Computed values

wurtzite CdS (P6₃mc), Auᵢ / HSE / shortest Au–S separation, defect charge +1: 2.28 angstrom